First-principles data

Within r2SCAN on HSE06 geometries, a fluorine–niobium defect pair (F(i)–Nb(Hf)) in monoclinic HfO2 (charge +1, spin 1/2, about C1 symmetry, nucleus: Hf with 7 O at 2.06 to 2.27 Å and 1 F at 2.23 Å, 2.2 Å from the atom with the most spin) is found to have an integrated spin magnetization in the atom's Voronoi volume of -0.003 electrons.